DFT results

Formula	Space group	Case	Functional	Remark	Top optical phonon [cm⁻¹]
Cs4Na2Li2TeSe3	Fmm2, orthorhombic	under 6 GPa	B3LYP	without LO-TO splitting	333